Calculations on near-interfacial V_O defect with one N atom added, a-Al₂O₃ on a-InGa₃Zn₂O₈ (within non-crystalline InGa₃Zn₂O₈, 0.8 Å from interface no. 2) with HSE06 (remark: one site in one model; the glass itself may hold the carrier; this method missed its lab check) yield a (+1/-1) charge transition level above the VBM of amorphous InGa₃Zn₂O₈ of 2.36 eV. With HSE06, we obtain for V_O near the a-HfO₂/a-InGa₃Zn₂O₈ interface (z = 2.0 Å into a-HfO₂ (z = 0 at interface 1), bonding neighbors: 3 Hf, 1 Zn) (remark: one site in one model; one charge is only metastable; includes a wider rearrangement of the stack; a lower structure may be missing; this method missed its lab check) a (+2/0) charge transition level above the VBM of amorphous InGa₃Zn₂O₈ of 4.65 eV, an energy from the +2/0 transition level up to the amorphous InGa₃Zn₂O₈ CBM of -1.79 eV, a (+2/0) charge transition level above the VBM of amorphous HfO₂ of 4.10 eV and an energy from the +2/0 transition level up to the amorphous HfO₂ CBM of 1.45 eV.